Computed values

| formula | space group | case | functional | ionization potential [eV] |
|---|---|---|---|---|
| HfSSe | C2/m | sheet, 2 layers | optB88-vdW | 6.1 |